First-principles data

HSE06 on r²SCAN geometries gives an In atom (bonded to 6 O; 3.94 Å from the defect) at an O vacancy (charge 0; the missing O was bonded to 2 In and 1 Ga; nearest metals In at 2.4 Å, In at 2.5 Å, Ga at 3.1 Å, Ga at 3.4 Å and In at 3.5 Å) in a-InGaZnO$_{4}$ at a low density of 5.24 g/cm³ (remark: such values missed their lab check, which had only other elements; a learned potential made the glass) a quadrupole coupling C_Q of ¹¹⁵In of 153 MHz.